First-principles data

thermal atomic layer deposition of Mo on Mo(110) from MoOCl4 and H2O, with MoOCl4 dosed first, doses: 10 Pa for 2 s then 100 Pa for 10 s, with 5 s purges by a mean-field microkinetic model on optB88-vdW//rev-vdW-DF2 (worse than guessing on published processes) (remark: this model missed its lab check; saturation is unsure, as dense layers rebuild the surface; no growth of Mo, with solid MoO2 favoured; that may be false, as this functional puts deposition too far uphill) => net areal density of Mo atoms added per cycle at 200 °C 0.00 atoms/nm², net areal density of Mo atoms added per cycle at 300 °C 0.00 atoms/nm², net areal density of Mo atoms added per cycle at 400 °C 0.00 atoms/nm²
thermal ALD of MoSi2 on the Si-terminated (112) face of MoSi2 in its tetragonal structure (MoF5 pulse then SiH3N(CH3)2 pulse), doses: 10 Pa for 2 s then 100 Pa for 10 s, with 5 s purges by a mean-field microkinetic model on r2SCAN+rVV10//rev-vdW-DF2 (worse than guessing on published processes) (remark: this model missed its lab check; growth from the precursor alone may be false; saturation is unsure, as dense layers rebuild the surface; self-limited growth; the amount may depend on the film's assumed reach; the outcome rests on a by-product's vapour pressure, which is very unsure; growth that counts as self-limited may still rise with the dose) => net areal density of Mo atoms added per cycle at 300 °C 6.0 atoms/nm², net areal density of Si atoms added per cycle at 300 °C 12 atoms/nm²
thermal AB-cycle ALD of Mo3Si (A = MoF6, B = SiH4) on Si-terminated Mo3Si(110), doses: 10 Pa for 2 s then 100 Pa for 10 s, with 5 s purges by a mean-field microkinetic model on r2SCAN+rVV10//rev-vdW-DF2 (worse than guessing on published processes) (remark: this model missed its lab check; some by-products' volatility is assumed; saturation is unsure, as dense layers rebuild the surface; self-limited growth, off the film's composition; the amount may depend on the film's assumed reach) => net areal density of Mo atoms added per cycle at 200 °C 16 atoms/nm², net areal density of Si atoms added per cycle at 200 °C 31 atoms/nm², net areal density of Mo atoms added per cycle at 300 °C 13 atoms/nm², net areal density of Si atoms added per cycle at 300 °C 26 atoms/nm², net areal density of Mo atoms added per cycle at 400 °C 16 atoms/nm², net areal density of Si atoms added per cycle at 400 °C 33 atoms/nm²